Ru-on-Ru(10$\bar{1}$1) thermal ALD with pulse sequence Ru(PhEt)(chd), O$_{2}$, H$_{2}$, doses: 10 Pa for 2 s then 100 Pa for 10 s then 100 Pa for 10 s, with 5 s purges, PhEt: ethylbenzene, chd: 1,3-cyclohexadiene | a mean-field microkinetic model on r2SCAN+rVV10//rev-vdW-DF2 (worse than guessing on published processes) (remark: this model missed its lab check; the model has no sink for the precursor's carbon, so any that stays limits growth; no sign that the precursor is stable; saturation is unsure, as dense layers rebuild the surface) | highest temperature of the ALD window, scanned from 50 to 400 °C 400 °C